Calculated properties

an O vacancy near the interface of Hf0.5Zr0.5O2/SiO2 on the Si(001) substrate (1.0 Å into the amorphous SiO2 from interface 4, the lower (001) face of Si against SiO2, at a site bonded to 2 Si) was studied in DFT-HSE06 (remark: one site in one model; a metastable level; not converged with the cell's size; this method missed its lab check; includes rebonding), where its vertical charge transition level above the Si VBM (charge +1 → +2) equals 0.02 eV, its energy gained by relaxing the defect in charge state +2 from the geometry of charge state +1 equals 0.64 eV and its mass-weighted structural difference between the equilibrium geometries in charge states +2 and +1 equals 10.1 amu^½ Å. Within DFT-HSE06, interstitial Si near the interface of SiO2 on Si(001) (model 3) (5.4 Å into the Si from interface 1, bonded to 4 Si at charge +2, bonded to 4 Si at charge -1) (remark: one site in one model; a metastable level; the defect moves or rebonds away from this site; its depth differs with its charge; this method missed its lab check; includes rebonding) is found to have a vertical charge transition level above the Si VBM (charge 0 → +1) of 0.01 eV, an energy gained by relaxing the defect in charge state +1 from the geometry of charge state 0 of 0.46 eV and a mass-weighted structural difference between the equilibrium geometries in charge states +1 and 0 of 10.4 amu^½ Å. interstitial O in the HfSiO4/Si(001) interface region (0.5 Å into the Si from interface 2, the lower (001) face of Si against HfSiO4, bonded to 3 Si at charge +2, bonded to 2 Si at charge -2) was studied in DFT-HSE06 (remark: one site in one model; one charge is only metastable; not converged with the cell's size; its depth differs with its charge; this method missed its lab check; includes rebonding), where its vertical charge transition level above the Si VBM (charge +1 → 0) equals 1.13 eV, its energy gained by relaxing the defect in charge state 0 from the geometry of charge state +1 equals 3.59 eV and its mass-weighted structural difference between the equilibrium geometries in charge states +1 and 0 equals 24.9 amu^½ Å. a Si vacancy near the interface of Si2N2O on Si(001) (9.0 Å into the Si from interface 2, at a site bonded to 4 Si) was studied in DFT-HSE06 (remark: one site in one model; a nearby site is lower; a lower state of another sort isn't counted; a broken-symmetry spin state; this method missed its lab check), where its vertical charge transition level above the Si VBM (charge +1 → 0) equals 0.40 eV, its energy gained by relaxing the defect in charge state 0 from the geometry of charge state +1 equals 0.30 eV, its vertical charge transition level above the Si VBM (charge 0 → +1) equals -0.02 eV, its energy gained by relaxing the defect in charge state +1 from the geometry of charge state 0 equals 0.12 eV and its mass-weighted structural difference between the equilibrium geometries in charge states +1 and 0 equals 4.7 amu^½ Å. a Si vacancy near the interface of Al2O3 on Si(001) (0.2 Å into the Si from interface 1, the upper (001) face of Si against Al2O3, at a site bonded to 2 O + 2 Si) was studied in DFT-HSE06 (remark: one site in one model; one charge is only metastable; includes a wider rearrangement of the stack; the carrier is trapped on other atoms nearby; its rebonding leaves an atom further out short of a bond; not converged with the cell's size; this method missed its lab check; includes rebonding), where its vertical charge transition level above the Si VBM (charge -2 → -1) equals 0.75 eV, its energy gained by relaxing the defect in charge state -1 from the geometry of charge state -2 equals 0.71 eV and its mass-weighted structural difference between the equilibrium geometries in charge states -1 and -2 equals 27.4 amu^½ Å.